{"formula": "reaction Mo((CH3)3CN)2(N(CH3)2)2(g) + 6 SiH2Cl2(g) → MoSi2(s) + 2 CH3C(CH2)CH3(g) + 4 SiHCl3(g) + 2 CH3NCH2(g) + 6 H2(g) + N2(g)", "xc": "RPBE//rev-vdW-DF2", "remark": "this method missed its lab check, putting depositions too far uphill", "E_elec(products) − E_elec(reactants) [eV]": 1.20, "reaction free energy at 200 °C with each gas at 1 bar [eV]": -4.58, "reaction free energy at 300 °C with each gas at 1 bar [eV]": -5.59, "reaction free energy at 400 °C with each gas at 1 bar [eV]": -6.62}
{"formula": "clean (100) surface of TiN", "case": "reaction HfCl4 → HfCl3* + Cl* at a full inhibitor layer of pyridine (bound by pyridine → C5H4N* + ½ H2; 4.5 per nm²), surface cell area 1.78 nm²", "xc": "r2SCAN+rVV10", "remark": "other bonds change too; the inhibitors move aside, over an unknown barrier", "dTS(Hf–Cl), reacting atoms [angstrom]": 3.04, "dTS(Hf–N), reacting atoms [angstrom]": 2.27, "dTS(Cl–Ti), reacting atoms [angstrom]": 2.72}
{"formula": "an isolated pair of neutral Se and Sn atoms", "case": "lowest electronic state found, head-on collision, by centre-of-mass energy", "xc": "scalar-relativistic CCSD(T)", "remark": "not checked against measurements", "distance of closest approach r0 at E = 1 eV [angstrom]": 1.813, "distance of closest approach r0 at E = 3 eV [angstrom]": 1.753, "distance of closest approach r0 at E = 10 eV [angstrom]": 1.617, "distance of closest approach r0 at E = 30 eV [angstrom]": 1.414, "distance of closest approach r0 at E = 100 eV [angstrom]": 1.144, "distance of closest approach r0 at E = 300 eV [angstrom]": 0.908}
{"formula": "Ta(C₂H₄)(CH₃)₃Cl* on Al-terminated Al₃Ta(110)", "xc": "RPBE//rev-vdW-DF2", "remark": "the same calculation in rev-vdW-DF2 missed its lab check", "formation energy referenced to solid Ta and gas-phase CH₄, HCl and H₂ [eV]": 4.53}
{"formula": "slab model of the monoclinic HfO₂ (1̄11) surface (P21/c, free-standing, 3 cation layers)", "case": "lattice relaxed parallel to the surface, original as-cut areas, both faces bare", "xc": "r2SCAN on r2SCAN+rVV10 geometries", "remark": "not checked against measurements", "surface energy (mean of both faces) [J/m2]": 1.23, "relative energy with the bulk monoclinic (P21/c) phase set to zero [meV per cation]": 555.9, "absolute vacuum-level difference between the two surfaces [eV]": 0.00}
{"formula": "TaN", "sg": "P6̄m2", "case": "Ti diffusing by the vacancy mechanism, at a Ta lattice site with a paired Ta vacancy, rich limits bounded by the pure elements or by spontaneously forming vacancies, no competing compounds included", "xc": "PBEsol on r2SCAN geometries", "remark": "the same calculation in r2SCAN missed its lab check; a lower path may be missing; diffusion in real samples may be far faster", "activation energy of diffusion with equilibrium vacancies, Ta-rich [eV]": 7.24, "activation energy of diffusion with equilibrium vacancies, N-rich [eV]": 4.57}
{"formula": "gaseous Te(OMe)2⁻", "case": "doublet, anion of: dimethoxotellurium", "xc": "ωB97X-D3(BJ)", "zero-point energy EZP [eV]": 2.187}
{"formula": "[Ag(CN)(H₂O)₂] dissolved in water", "case": "distorted T-shaped, singlet, ligand bound by 1 C; ligand, in any protonation state: cyanide", "xc": "ωB97M-V/SMD//B3LYP-D4 with no outer waters", "energy of the highest occupied molecular orbital [eV]": -9.754, "LUMO energy (may be a diffuse state) [eV]": 0.700, "gas-to-solution transfer energy (continuum solvent model) [kJ mol⁻¹]": -112.1, "dipole magnitude [D]": 13.51}
{"formula": "gaseous TaF2Cl3", "case": "name: trichlorodifluorotantalum", "xc": "ωB97M-V without VV10//ωB97X-D3(BJ)", "permanent dipole moment (PDM) [D]": 0.01}
{"formula": "zb-Al₀.₆₇Sc₀.₃₃N supercell whose cation sublattice is 4.17% calcium and whose anion sublattice is 4.17% oxygen", "case": "no applied stress, one SQS realization with cell contents Al₃₀Sc₁₆Ca₂N₄₆O₂", "xc": "LDA", "remark": "not checked against measurements", "unit-cell edge length a [angstrom]": 4.525}
{"formula": "gas-phase dissociation BCl3(thf)⁺ → BCl2(thf) + Cl⁺", "case": "thf: tetrahydrofuran", "xc": "ωB97M-V//ωB97X-D3(BJ)", "remark": "not checked against measurements", "0 K dissociation energy [eV]": 8.50}
{"formula": "clean (0001) surface of ruthenium", "case": "C atom (bonded to H and 2 C, and to Ru of the surface; one of 3 alike) of intact adsorbed aniline, θ = 0.99 nm⁻²", "xc": "RPBE ΔSCF on r2SCAN+rVV10 geometries", "remark": "not checked against measurements", "C 1s core-level shift relative to C bonded to H and 2 C in gas-phase aniline (heavy-atom neighbors at 1.39 and 1.40 Å), with the work function of the adsorbate-free surface added [eV]": -0.36}
{"formula": "gaseous SbBr2", "case": "name: antimony dibromide", "xc": "PBE0-D3(BJ)//ωB97X-D3(BJ)", "remark": "not checked against measurements", "VIE [eV]": 8.15, "adiabatic ionization energy [eV]": 8.10, "EA (vertical) [eV]": 1.69}
{"formula": "vapor-phase ligand metathesis of MoI₄ with BH₃ giving MoHI₃ and BH₂I", "xc": "collision-limit rate theory on ωB97M-V//ωB97X-D3(BJ)", "remark": "not checked against measurements; no saddle was found, and the real rate may be far lower", "upper bound on log10 k_HPL at 100 °C (k in cm³/molecule/s)": -14.0, "upper bound on log10 k_HPL at 200 °C (k in cm³/molecule/s)": -12.5, "upper bound on log10 k_HPL at 300 °C (k in cm³/molecule/s)": -11.5, "upper bound on log10 k_HPL at 400 °C (k in cm³/molecule/s)": -10.8}
{"formula": "the reaction cyclo[C(CH2CH3)CH2CH2CH2CH2]* → cyclo[C(CH2CH3)CH2CH2CH2CH]* + H* on Ru/Si-terminated CsCl-type RuSi(110)", "xc": "harmonic transition-state theory on RPBE//rev-vdW-DF2", "log10 of the forward rate coefficient in s⁻¹ at 200 °C": 13.0, "log10 of the forward rate coefficient in s⁻¹ at 300 °C": 13.1, "log10 of the forward rate coefficient in s⁻¹ at 400 °C": 13.1, "log₁₀(k_−1/s⁻¹), reverse step, per site with θ = 1 for each reacting adsorbate, T = 300 °C": 12.2}
{"formula": "4H-SiC", "sg": "P6₃mc", "case": "C–H complex (C_Si–Hᵢ), 4H polytype, charge 0, spin 1/2, on the hexagonal site of Si, about Cs symmetry, nucleus: Si with 4 C at 1.88 to 2.00 Å, 3.19 Å from the atom with the most spin", "xc": "HSE06", "remark": "the isotropic part lacks core polarization", "²⁹Si principal hyperfine coupling constant (smallest in magnitude) [MHz]": -75.1, "²⁹Si A-tensor principal component of second-largest magnitude [MHz]": -75.4, "largest-magnitude principal value of the ²⁹Si hyperfine tensor [MHz]": -94.3}
{"formula": "MgCp2 adsorbed on Ir(111), with a quarter layer of O in fcc hollows (2×2)", "case": "0.98 intact molecules per nm²", "xc": "r2SCAN+rVV10", "remark": "partly dissociated, with a bond stretched by over 18%", "closest bonding distance of adsorbate Mg to surface Ir [angstrom]": 2.64, "closest bonding distance of adsorbate C to surface Ir [angstrom]": 2.19, "closest bonding distance of adsorbate Mg to surface O [angstrom]": 1.99, "largest change in d(Mg–C) from the free to the adsorbed molecule [angstrom]": 1.190, "largest-magnitude change in C-C bond length on adsorption (signed) [angstrom]": 0.058, "largest change in d(C–H) from the free to the adsorbed molecule [angstrom]": 0.020}
{"formula": "Si₀.₇₅Ge₀.₂₅(110)/SiO₂ heterostructure with the Si₀.₇₅Ge₀.₂₅ epitaxially strained to Si", "case": "Si atom (bonded to 2 Si at 2.33 to 2.34 Å and 1 Ge at 2.35 Å; 0.0 Å from the defect's centre; 0.6 Å into the Si0.75Ge0.25 from the interface) at a Si dangling bond (backed by two Si and one Ge) (charge -1; 0.6 Å into the Si0.75Ge0.25 from the interface) in a stack", "xc": "HSE06 ΔSCF", "remark": "atoms' shifts narrowly missed their lab check; one small model of the interface; the frozen core made Si's shifts 12% too large in test molecules", "EB(Si 2p) − ⟨EB⟩(Si 2p inside defect-free Si₀.₇₅Ge₀.₂₅) [eV]": -1.78}
{"formula": "polar orthorhombic (Pca21) ZrO₂ with Ca on 3.12% of the cation sites and compensating vacancies on 1.56% of the O sites", "case": "(001)-oriented film, ε = +3% (biaxial), one Zr₃₁CaO₆₃ special quasirandom structure, monodomain, x1 along the long cell axis, x3 along P referenced to fluorite", "xc": "LDA", "remark": "not checked against measurements", "e33 [C/m2]": -2.43, "e31 [C/m2]": -2.73, "e32 [C/m2]": -2.16, "e15 [C/m2]": -0.56, "e24 [C/m2]": 0.49}
{"formula": "β-Ga2O3", "sg": "C2/m", "case": "Bi on Ga's site, charge +2, on the Ga site with 6 O at 1.94 to 2.07 Å, atom: O with 3 Ga at 1.92 to 2.16 Å and 1 Bi at 2.14 Å, 2.1 Å from the defect", "xc": "r²SCAN", "net Bader charge on O in the ground state [e]": -1.23, "Bader charge difference Δq of O (defective minus pristine crystal) [e]": 0.08}
{"formula": "single Ru atom on freestanding 1H-WS₂ monolayer with two adjacent S vacancies in the top S layer", "case": "adsorbed from below", "xc": "r2SCAN+rVV10", "remark": "this method missed its lab check", "height above the mid-plane of the sheet [angstrom]": -2.75}
{"formula": "diamond cubic Si", "case": "Sb–Se complex (Sb_Si–Se_Si), total spin moment of 0 μB in the +1 charge state and 1 μB in the 0 charge state", "xc": "r²SCAN", "remark": "it has rearranged away from the named sites; depends on the cell's size; such values missed their lab check", "ΔE_rel at q = +1, initial geometry q = 0 [eV]": 0.04, "dimensionless Huang–Rhys coupling constant S for the defect relaxing in charge state +1 from its charge 0 geometry": 2.0, "accepting-mode phonon energy ħΩ for charge state +1, along the +1/0 configuration coordinate [meV]": 20, "ΔE_rel at q = 0, initial geometry q = +1 [eV]": 0.03, "dimensionless Huang–Rhys coupling constant S for the defect relaxing in charge state 0 from its charge +1 geometry": 1.8, "accepting-mode phonon energy ħΩ for charge state 0, along the +1/0 configuration coordinate [meV]": 19}
{"formula": "gas-phase reaction Mo(NEtMe)6 → Mo(NEtMe)5 + NEtMe", "xc": "a collision-limit estimate on PBE0-D3(BJ)", "remark": "not checked against measurements; the functionals disagree widely; at the collision or kT/h limit", "log10(k∞,max/s⁻¹) at 400 °C": 13.1}
{"formula": "reaction Cu(dmap)2* → Cu(CH3N(CH3)CH2C(CH3)O)(dmap)* + H* on Al-terminated θ-CuAl2(001) precovered with 15.9 Al per nm²", "case": "1.83 nm² cell, dmap: 1-dimethylamino-2-propoxide", "xc": "optB88-vdW//rev-vdW-DF2", "remark": "the same calculation in rev-vdW-DF2 missed its lab check on clean surfaces' barriers; an adsorbed state may be short-lived", "reaction barrier measured from the adsorbed reactant [eV]": 1.50}